RPBE ΔSCF on r²SCAN+rVV10 geometries run on distorted cubic TaN(100) without adsorbates, surface Ta atom (bonded to 5 N, and to O of the adsorbate; 0.5 Å below the adsorbate-free surface's top heavy atom; one of 2 alike) beside reacted acetylacetone (enol) (split into C5H7O (on Ta) and OH (on Ta)), adsorbed at a surface density of 0.65 × 10¹⁴ per cm² (remark: its lab check passed, but had no case like this; the thin slab distorts; the surface is metastable, as it has a lower form; the slab is probably too thin, so it may be 0.4 eV off; other products may be lower) finished: core-level Ta 4f7/2 binding-energy shift (relative to the substrate's own line) = 0.03 eV